compound  system  theory  result
second intermediate in the F⁻-mediated aqueous cleavage of the Ge-O bond of the GeO2 model cluster Ge(OGeH3)2(OH)-OGeH3  3 further explicit waters, etchant at 1 mol/L, associative path; at this point: adduct  B3LYP-D4/C-PCM  interatomic distance r(Ge-O) for the bond to the departing group 1.789 Å; Ge–F bond distance (new bond) 1.864 Å; ∠(new ligand–central atom–leaving group) 91 deg
intermediate in the aqueous cleavage of the Ge-O bond of Ge(GeH3)3-OH (a cluster model of germanium) by acid hydrolysis with H3O⁺  3 further explicit waters, etchant at 1 mol/L, associative path; at this point: adduct  B3LYP-D4/C-PCM  interatomic distance r(Ge-O) for the bond to the departing group 2.461 Å
first intermediate of Ge–O bond scission in Ge(OH)-OGeOH (GeO cluster model) by HCl in water  3 further explicit waters, etchant at 1 mol/L, its parts already together, associative path; at this point: adduct  B3LYP-D4/C-PCM  interatomic distance r(Ge-O) for the bond to the departing group 1.837 Å
the second transition state in the aqueous cleavage of the Ge-O bond of Ge(OH)3-OGe(OH)3 (a cluster model of GeO2) by OH⁻  6 further explicit waters, etchant at 1 mol/L, associative path; at this point: Ge-O breaks  B3LYP-D4/C-PCM  interatomic distance r(Ge-O) for the bond to the departing group 2.601 Å; absolute value of the imaginary frequency 79 cm⁻¹